Calculated properties

Formula	Method	Remark	Result
vapor-phase SiF2 insertion into a bond of ZrF4 producing Zr(SiF3)F3	ωB97M-V on a saddle from the learned potential OrbMol-v2	not checked against measurements; DFT didn't confirm this saddle	transition-state electronic energy relative to the separated reactants (singlet path, step 2 of 2) -68.1 kJ/mol
SiCl3 + HBr abstraction channel of the gas-phase Br + SiHCl3 reaction	PW6B95-D3(BJ) on a saddle from the learned potential OrbMol-v2	not checked against measurements; DFT didn't confirm this saddle	transition-state electronic energy relative to the separated reactants (doublet path) -1.5 kJ/mol